{"compound": "HfZr2TiSi4", "space_group": "Pm", "system": "+3% biaxial strain in the (001) plane, other dimensions held", "method": "PET-OMat-S (machine-learned potential)", "strain energy E_s [meV/atom]": 30.07, "average of the two in-plane principal stresses (tension taken as positive) [GPa]": 8.864}
{"compound": "CoNiCu2", "space_group": "P3m1", "system": "-1.6% biaxial strain in the (0001) plane", "method": "EAM (force field)", "strain energy E_s [meV/atom]": 6.482, "average of the two in-plane principal stresses (tension taken as positive) [GPa]": -5.895}
{"compound": "B1 OZn", "system": "under biaxial strain of -0.5% in the (001) plane", "method": "PET-MAD-S 1.6+D3(BJ) (machine-learned potential)", "strain energy E_s [meV/atom]": 0.388, "average of the two in-plane principal stresses (tension taken as positive) [GPa]": -1.316}
{"compound": "HINaRb", "space_group": "#99", "system": "+2% axial strain along [001] at fixed cross-section", "method": "PBE+D3(BJ)", "strain energy E_s [meV/atom]": 0.840, "stress along the uniaxial loading direction (positive for tension) [GPa]": 0.550}
{"compound": "Cl8HfTi", "space_group": "#3", "system": "+3% axial strain along [001] at fixed cross-section", "method": "optB88-vdW", "strain energy E_s [meV/atom]": 1.691, "stress along the uniaxial loading direction (positive for tension) [GPa]": 0.645}
{"compound": "AlN4Sc2Y", "space_group": "#10", "system": "uniaxial strain ε = -1.5% along [010]", "method": "PET-OMAD-S (machine-learned potential)", "strain energy E_s [meV/atom]": 2.636, "stress along the uniaxial loading direction (positive for tension) [GPa]": -5.133}
{"compound": "NbO4V", "space_group": "#51", "system": "+3% axial strain along [010] at fixed cross-section", "method": "MACE-MPA-0 (machine-learned potential)", "strain energy E_s [meV/atom]": 9.217, "stress along the uniaxial loading direction (positive for tension) [GPa]": 5.110}
{"compound": "O4SiSn", "space_group": "#65", "system": "under biaxial strain of -1% in the (001) plane", "method": "DFT (LDA)", "strain energy E_s [meV/atom]": 2.738, "average of the two in-plane principal stresses (tension taken as positive) [GPa]": -4.644}
{"compound": "Cu3Ni3Sn2", "space_group": "#25", "system": "under biaxial strain of +2.4% in the (001) plane", "method": "PET-OMat-S (machine-learned potential)", "strain energy E_s [meV/atom]": 7.355, "average of the two in-plane principal stresses (tension taken as positive) [GPa]": 3.577}
{"compound": "S4SeSn5", "space_group": "#71", "system": "under biaxial strain of -1% in the (001) plane", "method": "PET-MAD-S 1.6 (machine-learned potential)", "strain energy E_s [meV/atom]": 1.626, "average of the two in-plane principal stresses (tension taken as positive) [GPa]": -1.010}
{"compound": "BiI4Li", "space_group": "#74", "system": "(001)-plane biaxial strain: +1%, cell clamped out of plane", "method": "DFT-PBE", "strain energy E_s [meV/atom]": 0.464, "average of the two in-plane principal stresses (tension taken as positive) [GPa]": 0.216}
{"compound": "MnFeCo3Ni3", "space_group": "P4mm", "system": "+4.5% uniaxial strain along [001]", "method": "CHGNet 0.3.0 (machine-learned potential)", "strain energy E_s [meV/atom]": 3.326, "stress along the uniaxial loading direction (positive for tension) [GPa]": 2.042}
{"compound": "Ti2CoCu", "space_group": "P4/mmm", "system": "-2% biaxial strain in the (100) plane", "method": "SevenNet-0 (machine-learned potential)", "strain energy E_s [meV/atom]": 0.382, "average of the two in-plane principal stresses (tension taken as positive) [GPa]": -0.083}
{"compound": "FeB", "space_group": "Pnma", "system": "-1.5% biaxial strain in the (001) plane, other dimensions held", "method": "MACE-MPA-0 (machine-learned potential)", "strain energy E_s [meV/atom]": 6.845, "average of the two in-plane principal stresses (tension taken as positive) [GPa]": -9.676}
{"compound": "InTe", "system": "2D slab, uniaxial strain ε_yy = +1%, y in-plane and ⊥ shortest lattice vector", "method": "SevenNet-0 (machine-learned potential)", "strain energy E_s [meV/atom]": 0.362, "σ_2D (uniaxial, tensile positive) [N/m]": 0.272}
{"compound": "LaNbO4", "space_group": "#88", "system": "strained +3% in shear between [110] and [001]", "method": "DFT-PBE", "strain energy E_s [meV/atom]": 1.368, "shearing stress [GPa]": 1.007}
{"compound": "hexagonal BN", "system": "under biaxial strain of +1% in the (0001) plane", "method": "DFT (LDA)", "strain energy E_s [meV/atom]": 5.935, "average of the two in-plane principal stresses (tension taken as positive) [GPa]": 10.80}
{"compound": "CCa2Si3", "space_group": "#155", "system": "uniaxial strain ε = +1.2% along [1-100]", "method": "PET-MAD-S 1.6 (machine-learned potential)", "strain energy E_s [meV/atom]": 0.726, "stress along the uniaxial loading direction (positive for tension) [GPa]": 1.054}
{"compound": "orthorhombic Cl2Pb", "system": "under biaxial strain of +1.5% in the (001) plane", "method": "DFT-r2SCAN", "strain energy E_s [meV/atom]": 1.607, "average of the two in-plane principal stresses (tension taken as positive) [GPa]": 0.749}
{"compound": "GeBiSbTe4", "system": "sheet, +2.4% biaxial strain in its plane", "method": "DFT-PBE", "strain energy E_s [meV/atom]": 7.656, "average in-plane stress (tensile positive) [N/m]": 2.239}
{"compound": "BiGe2SbSe4Te", "space_group": "#8", "system": "under biaxial strain of -1.2% in the (100) plane", "method": "DFT-PBEsol", "remark": "doubtful", "strain energy E_s [meV/atom]": 2.496}
{"compound": "Hg3SSeTe", "space_group": "#156", "system": "under biaxial strain of +0.8% in the (0001) plane", "method": "PET-OMat-S (machine-learned potential)", "strain energy E_s [meV/atom]": 0.821, "average of the two in-plane principal stresses (tension taken as positive) [GPa]": 0.542}
{"compound": "Ge3Si7", "space_group": "#44", "system": "under biaxial strain of -1.6% in the (001) plane", "method": "GFN1-xTB (tight binding)", "strain energy E_s [meV/atom]": 4.630, "average of the two in-plane principal stresses (tension taken as positive) [GPa]": -2.083}
{"compound": "delafossite CuInO2", "space_group": "#166", "system": "under biaxial strain of +0.75% in the (11-20) plane", "method": "PET-OMAD-S (machine-learned potential)", "strain energy E_s [meV/atom]": 1.165, "average of the two in-plane principal stresses (tension taken as positive) [GPa]": 1.858}